LDA gives Pb incorporated on the Al sublattice (site 1 of 5) in rhombohedral Al5PSb4 in No. 160 (1 in 20) (remark: doubtful: the moment doesn't fit the electron count, so bands are partly filled on this k-mesh) a total spin magnetic moment of the cell of 0.555 μ_B and a highest spin magnetic moment among all atomic sites of 0.121 μ_B. r²SCAN predicts that Ba incorporated on the K sublattice (site 2 of 2) in rhombohedral CsK2InCl6 in No. 146 (1 in 6) has a total spin magnetic moment of the cell of 1 μ_B and a highest spin magnetic moment among all atomic sites of 0.376 μ_B. GGA-PBEsol predicts that P substituting for O in PuO2 in Fm-3m (6.25% P) has a total spin magnetic moment of the cell of 31 μ_B and a highest spin magnetic moment among all atomic sites of 3.681 μ_B. GGA-PBEsol predicts that Ni substituting for Pt (next to 2 Cu and 10 Pt) in Pt8Cu in I4/mmm (4.17% Ni) (remark: doubtful) has a total spin magnetic moment of the cell of 0.834 μ_B. MS-PBEl predicts that a neutral Hg vacancy in HgMnF6 in R-3 (32-atom cell) has a total spin magnetic moment of the cell of 10 μ_B and a highest spin magnetic moment among all atomic sites of 2.719 μ_B. r²SCAN predicts that Ti substituting for Mg in rock-salt MgSe in Fm-3m (1 in 16) has a total spin magnetic moment of the cell of 1.999 μ_B and a highest spin magnetic moment among all atomic sites of 1.563 μ_B. optB86b-vdW predicts that a neutral interstitial B atom in trigonal CoAl11 in No. 164 (48-atom cell) (remark: doubtful) has a total spin magnetic moment of the cell of 2.06 μ_B. AM05 gives N incorporated on the S sublattice (3-fold site) in monoclinic Ba2LaCu5S6 in No. 12 (1 in 12) (remark: doubtful: the moment doesn't fit the electron count, so bands are partly filled on this k-mesh) a total spin magnetic moment of the cell of 0.800 μ_B and a highest spin magnetic moment among all atomic sites of 0.129 μ_B. GGA-PBEsol predicts that In incorporated on the Ge sublattice (3-fold site) in rhombohedral ZrGe2N4 in No. 160 (1 in 8) (remark: doubtful: the moment doesn't fit the electron count, so bands are partly filled on this k-mesh) has a total spin magnetic moment of the cell of 0.597 μ_B and a highest spin magnetic moment among all atomic sites of 0.050 μ_B. rev-vdW-DF2 predicts that P incorporated on the Se sublattice (site 2 of 5) in trigonal Sn4S3Se5 in No. 156 (1 in 15) (remark: doubtful) has a total spin magnetic moment of the cell of 0.104 μ_B and a highest spin magnetic moment among all atomic sites of 0.020 μ_B. HISS gives a neutral Zn-on-Cr antisite in cubic ZnCr2Te4 in No. 227 (28-atom cell) a total spin magnetic moment of the cell of 20.18 μ_B and a highest spin magnetic moment among all atomic sites of 3.468 μ_B. LDA predicts that a neutral Se monovacancy (next to 2 Cr and 1 Nb) in a sheet of NbCr2Se6 (27-atom cell) (remark: doubtful) has a total spin magnetic moment of the cell of 14.46 μ_B. LMBJ predicts that Ir incorporated on the Si sublattice in eulytite (bismuth orthosilicate) (1 in 6) has a total spin magnetic moment of the cell of 3 μ_B and a highest spin magnetic moment among all atomic sites of 1.925 μ_B. BEEF-vdW predicts that Re substituting for V in Zn3V2O8 in Cmce (1 in 4) has a total spin magnetic moment of the cell of 1.999 μ_B and a highest spin magnetic moment among all atomic sites of 1.305 μ_B. optB86b-vdW gives Hg substituting for Li in Li2Cu2TeO6 in C2/m (1 in 8) (remark: doubtful) a total spin magnetic moment of the cell of 0.056 μ_B and a highest spin magnetic moment among all atomic sites of 0.501 μ_B. LDA predicts that a neutral I monovacancy (site 2 of 2) in monoclinic CsAuI4O12 in No. 5 (36-atom cell) has a total spin magnetic moment of the cell of 1 μ_B and a highest spin magnetic moment among all atomic sites of 0.324 μ_B.